First-principles data

## GeNb<sub>5</sub> [Cmmm], neutral Ge vacancy defect, 24 atoms per supercell
r2SCAN+SOC results
DOS within ~0.4 eV of E<sub>F</sub>: 0.844 states/eV per atom

## Pt<sub>2</sub>Sn<sub>2</sub>Zn<sub>3</sub> [P6<sub>3</sub>/mmc], neutral Zn interstitial, 42 atoms per supercell, pure elements as reference
WC results
remark: doubtful: it includes the strain energy of another functional's geometry
E<sub>form</sub>: 0.83 eV

## Fe11Si [Cmmm]
rMS-RPBEl results
remark: doubtful: it includes the strain energy of another functional's geometry
E<sub>form</sub>: -0.10 eV/atom

## BiCa<sub>2</sub>Na<sub>3</sub>O<sub>6</sub> [Fddd], (001)-oriented surface, 14.9 Å thick
LDA results
valence band maximum below the vacuum level: 4.15 eV

## Ti2Al3 [P4/m], (110) surface, 4.4 Å film
PBEsol results
DOS within ~0.2 eV of E<sub>F</sub>: 1.466 states/eV per atom

## Ca<sub>2</sub>Cl<sub>2</sub>NiO<sub>10</sub>Te<sub>4</sub> [P-1], neutral Cl vacancy defect, 38 atoms per supercell
HSE06 results
calculated largest energy gap near the Fermi level: 1.794 eV
calculated E<sub>gap</sub> (HOMO-LUMO): 1.794 eV
total spin magnetic moment of the cell: 3 μB
maximum site-projected spin moment: 1.717 μB

## V5S4 [I4/m], Na substituting for V (7-fold site), 1 in 15
PBEsol results
ΔE<sub>sub</sub>: 2.09 eV

## MoV<sub>4</sub>Zr [F-43m], vanadium-site Cr, 1 of 16 replaced
r2SCAN results
DOS within ~0.4 eV of E<sub>F</sub>: 1.202 states/eV per atom

## SSe<sub>3</sub>Sn<sub>4</sub> [Cm]
M06-SX results
optical transition energy (median): 2.896 eV

## Al<sub>2</sub>La<sub>2</sub>Se [R-3m], (11-20)-oriented surface, 8.7 Å thick
HSE06 results
calculated energy gap: 0.00 eV

## Au<sub>2</sub>CsF<sub>7</sub> [C2/c], (001)-oriented surface, 6.3 Å thick
HISS+SOC results
conduction band minimum below the vacuum level: 4.58 eV

## Ag2In3 [P4/mbm]
mBEEF results
remark: doubtful: it includes the strain energy of another functional's geometry
E<sub>form</sub>: 0.03 eV/atom